Computed values

- SrCu4Si3 [P4/mmm], (102) surface: r2SCAN meta-GGA surface energy 0.94 J/m2
- Ca2AsI(0001) surface [R-3m, #166]: r2SCAN+rVV10 surface energy 0.45 J/m2
- SnP4O12 [Pbcn], (101) surface: r2SCAN meta-GGA surface energy 0.84 J/m2
- HgCd2S3(100) surface [Cmc2_1, #36]: r2SCAN meta-GGA surface energy 0.32 J/m2
- Ca3SbBO3(11-28) surface [P6_3/mmc, #194]: r2SCAN+rVV10 surface energy 1.04 J/m2
- ordered Hg0.25Cd0.75Te(110) surface [I-42m, #121]: r2SCAN+rVV10 surface energy 0.34 J/m2
- Lu2Mo2C3(10-1) surface [C2/m, #12]: r2SCAN meta-GGA surface energy 2.22 J/m2
- AlTi2O5(011) surface [Cmcm, #63]: r2SCAN meta-GGA surface energy 1.03 J/m2